DFT results

amorphous SiO2 with 4.1 F per nm², etch step (*O)2SiF2 + Cl2(g) → (*O)SiClF2 + *OCl (Cl2 breaking the Si-O back bond), at a site where one Si atom starts bonded to F at 1.56, F at 1.58, O at 1.60, O at 1.61 Å, 1.45 nm² cell
functional: HSE06-D3(BJ)//r²SCAN+rVV10
remark: r2SCAN+rVV10 missed its lab check on barriers; a lower path may exist; one patch of a glass that a learned potential made; one site of one small amorphous model; the surface is metastable, as it has a lower form
forward activation barrier starting from the adsorbed reactant: 3.17 eV
energy of the TS referenced to the separated reactants: 2.78 eV
reverse activation barrier, E_a,rev: 1.45 eV
effective activation energy E_a,eff (largest uphill climb from any state to a later one): 3.17 eV